Simulation summary

compound; case; theory; remark; isotropic ¹⁷O hyperfine coupling a [MHz]; axial ¹⁷O hyperfine coupling b (A∥ = a + 2b) [MHz]; quadrupole coupling eQVzz/h of ¹⁷O [MHz]; field-gradient asymmetry η; net spin on the atom (in its Voronoi cell) [electrons]; net s spin on the atom (in its PAW sphere) [electrons]
α-quartz O₂Si; Si-site B paired with a H interstitial (B(Si)–Hᵢ), charge +1, spin 1/2, about C1 symmetry, nucleus: O with 1 B at 1.41 Å and 1 Si at 1.65 Å, 2.24 Å from the atom with the most spin; hybrid DFT (HSE06); HSE06, which gave the structure, may spread the hole too far; -23.9; -52.8; 7.26; 0.49; 0.312; 0.005